Computed values

Compound; System; Theory; Remark; Core-level Ru 3d5/2 binding energy (from the Fermi level, calibrated to one measured line) [eV]; Core-level Ru 3d5/2 binding-energy shift (relative to the substrate's own line) [eV]
Ru(0001), with a full layer of H in fcc hollows; "surface Ru atom (bonded to 2 H and 9 Ru; level with the adsorbate-free surface's top heavy atom) beside reacted Hf(OEt)4 (turned into C8H21HfO4 (with H from the slab, on Ru)), coverage 0.63 per nm²"; PBEsol ΔSCF on r²SCAN+rVV10 geometries; "its lab check passed, but had no case like this; other products may be lower"; 279.79; -0.21